First-principles data

When trigonal Pt$_{2}$RhFe$_{3}$ [No. 156] is calculated with HSE06, the cell volume per atom is 14.1 A^3/atom.